hydrogen-terminated germanium (110) with one Ge-H bond per top-layer atom, etch step (*Ge)(*GeH)2Ge• + ClF3(g) → (*Ge)(*GeH)2GeF + ClF2(g) (the dangling bond taking F from ClF3), simulation cell of 1.36 nm²
functional: RPBE//r2SCAN+rVV10
remark: r2SCAN+rVV10 missed its lab check on barriers; a structure isn't fully relaxed; no saddle was found; other bonds change too; semilocal DFT tends to lower or remove radicals' barriers
overall barrier (largest rise from any state to a later one, desorption included): 1.53 eV

gaseous Sn(allyl)2, name: bis(allyl)tin
functional: binary-encounter-Bethe (BEB) theory on G0W0 levels//ωB97X-D3(BJ)
remark: not checked against measurements
total electron-impact ionization cross section at 8 eV: 0.0501 Å²
total electron-impact ionization cross section at 10 eV: 1.01 Å²
total electron-impact ionization cross section at 12 eV: 2.44 Å²
total electron-impact ionization cross section at 15 eV: 5.04 Å²
total electron-impact ionization cross section at 20 eV: 9.89 Å²
total electron-impact ionization cross section at 30 eV: 16.4 Å²

hydrogen interstitial in a-SnO2, 156-atom supercell, sample 3
functional: HSE06
remark: a learned potential made the glass; not checked against measurements; the RPA puts such levels lower in energy
transition level below conduction band (+1/-1, between each charge's most stable site, counting only the hydride at -1): -1.37 eV
transition level below conduction band (+1/-1, between each charge's most stable site): -0.91 eV

5-layer stack of InSe in AbbA CaaC AbbA BccB CaaC stacking, stacking sequence read from the bottom up, capital letters denote anions
functional: LDA
remark: not checked against measurements
spacing between the facing atomic planes of layers 1 and 2 (from the bottom): 2.871 Å
spacing between the facing atomic planes of layers 2 and 3 (from the bottom): 2.871 Å
spacing between the facing atomic planes of layers 3 and 4 (from the bottom): 2.870 Å
spacing between the facing atomic planes of layers 4 and 5 (from the bottom): 2.869 Å

amorphous Ga-Zn mixed oxide with a molar Ga-to-Zn ratio of 1:1, Ga atom (bonded to 4 O; 3.00 Å from the defect) at an O vacancy (charge +2; the missing O was bonded to 2 Ga and 1 Zn; nearest metals Ga at 3.0 Å, Zn at 3.0 Å, Ga at 3.0 Å, Ga at 3.0 Å and Ga at 3.7 Å)
functional: HSE06 on r2SCAN geometries
remark: such values missed their lab check; a learned potential made the glass; includes a lasting rearrangement of the glass
quadrupole coupling C_Q of ⁷¹Ga: -12.3 MHz

amorphous In-Ga-Zn oxide (In:Ga:Zn = 2:1:1), O atom (bonded to 2 In, 1 Ga and 1 Zn; to 3 In without the defect; 2.45 Å from the defect) at interstitial H (charge -1; as H on metal; nearest metals In at 1.8 Å, In at 1.9 Å, Zn at 2.7 Å, Zn at 3.0 Å and In at 3.2 Å)
functional: LAK on r2SCAN geometries
remark: such values missed their lab check; a learned potential made the glass; usually not the lowest form at this charge
quadrupole coupling C_Q of ¹⁷O: 3.15 MHz

Si0.5Ge0.5(100):OH,H with OH at the Si and H at the Ge of each dimer, alternating sides of the row, recoil ejection of Si(OH) from the surface, kick along the outward normal to the group Si(OH) as a whole, which has 2 Si-Ge and 1 Si-Si bonds to the surface and whose Si lies 2.13 Å below the highest atom, 1.22 nm² cell at 0 K, one trajectory after a recoil of 8.098 eV
functional: r2SCAN molecular dynamics
magnetic moment within the Si(OH)'s atomic spheres (at 103.3 fs): 0.20 μB
magnetic moment within the Si(OH)'s atomic spheres (at 128.52 fs): 0.19 μB

(101) surface of α-cristobalite SiO2 bearing 2.4 trimethylsiloxy and 2.4 OH groups per square nanometer, C atom (in a molecule with no bond to the surface; bonded to 3 H and C; one of 2 alike) of intact adsorbed 3-hexyne, adsorption density 0.61 nm⁻²
functional: r2SCAN on r2SCAN+rVV10 geometries
remark: one of several forms of this termination; at best metastable, as a reacted form is lower
Bader charge of C (ground state): 0.01 e
Bader charge of C (with the core hole, counting its charge): -1.09 e
adsorbate's gain of Bader electrons with the core hole (which overstates the charge transfer): 0.07
range of the initial-state C 1s shifts over the like atoms (highest less lowest): 0.20 eV

amorphous In-Zn mixed oxide with a molar In-to-Zn ratio of 1:2, Zn atom (bonded to 4 O; 3.63 Å from the defect) at an O vacancy (charge +2; the missing O was bonded to 2 In and 2 Zn; nearest metals In at 2.2 Å, Zn at 2.2 Å, In at 2.3 Å, Zn at 2.8 Å and Zn at 3.4 Å)
functional: HSE06 on r2SCAN geometries
remark: such values missed their lab check; a learned potential made the glass
quadrupole coupling C_Q of ⁶⁷Zn: 15.4 MHz

cubic diamond (carbon), (Mg(C) + Va(C)) complex, charge +1, spin 3/2, about C2h symmetry, nucleus: C with 4 C at 1.53 to 1.56 Å, 4.46 Å from the atom with the most spin, mean of 4 alike
functional: r2SCAN on HSE06 geometries
remark: a state with opposed spins is lower; the ground state is unsure; in a test radical the isotropic part was over 25% off the all-electron value
isotropic ¹³C hyperfine coupling a: 5.72 MHz
axial ¹³C hyperfine coupling b (A∥ = a + 2b): 0.87 MHz

Ir(111) with no preadsorbed species, loss peak (mostly the umbrella of CH3 bonded to O) in the infrared difference spectrum (after less before, reacting groups only, field normal to the surface, 20 cm-1 line width) of the step OMe* + H* → MeOH (earlier: MeOH dissociates at a bond to H), in-plane cell area of 1.0 nm²
functional: r2SCAN+rVV10
remark: not checked against measurements; the product may have lower forms
infrared intensity lost (per cell, as that of one line of the same height): 2.5 km/mol

2H-MoTe2 (P63/mmc) with I on 1% of the Te sites (2.6×10²⁰ cm⁻³), bulk layered crystal, periodic array of neutral dopants, at the undoped r2SCAN+rVV10 lattice, no spin-orbit coupling
functional: LAK on r2SCAN+rVV10 geometries
remark: the same calculation in HSE06 missed its lab check
optical effective mass along c (undoped host with as many electrons in rigid bands): 0.565 m_e
optical effective mass perpendicular to c (undoped host with as many electrons in rigid bands): 0.574 m_e

amorphous In-Ga-Zn-O (In:Ga:Zn = 1:1:2), O atom (bonded to 1 Ga and 2 Zn; 3.21 Å from the defect) at an O vacancy holding one H (charge +1; as H on metal; the missing O was bonded to 2 Ga and 1 Zn; nearest metals Ga at 1.8 Å, Zn at 2.2 Å, Ga at 2.9 Å, Zn at 3.1 Å and Zn at 3.2 Å)
functional: r2SCAN
remark: such values missed their lab check; a learned potential made the glass; includes a lasting rearrangement of the glass
quadrupole coupling C_Q of ¹⁷O: 4.55 MHz
field-gradient asymmetry η: 0.34

O_i in a-In-Ga-Zn-O (In:Ga:Zn = 2:3:1), net charge -1, O-In bond distances: 2.23/2.45/2.50 Å
functional: r2SCAN
remark: a learned potential made the glass
Bader charge of that O: -0.82 e

Si(110) with adsorbed H covering the rest of the surface, band of the umbrella of CH3 bonded to Si (one mode per cell) at the reacting site after the step SiH3CH3(g) → SiH2CH3* + H* (at two bonded surface atoms (bare Si and bare Si)), in-plane cell area of 1.3 nm²
functional: r2SCAN+rVV10
remark: not checked against measurements; the product may have lower forms
infrared intensity (per cell, field normal to the surface): 3.2 km/mol

aqueous cleavage of the Si-Si bond of SiH(OSiH3)(SiH3)-SiH3 (a cluster model of silicon's native oxide) by OH⁻ with N(CH3)4⁺, 3 additional explicit water molecules, 1 M preassociated etchant, associative pathway
functional: ωB97M-V/C-PCM//B3LYP-D4
remark: this method missed its lab check
Gibbs energy of the reactant complex relative to the separated reactants (25 °C): 31.0 kJ/mol
Gibbs energy of the first intermediate relative to the separated reactants (adduct, 25 °C): -11.4 kJ/mol
Gibbs energy of the second transition state relative to the separated reactants (Si-Si breaks, 25 °C): -1.0 kJ/mol
Gibbs energy of the second intermediate relative to the separated reactants (with the bond broken and a new group on the center, 25 °C): -14.8 kJ/mol
Gibbs energy of the product complex relative to the separated reactants (25 °C): -117.7 kJ/mol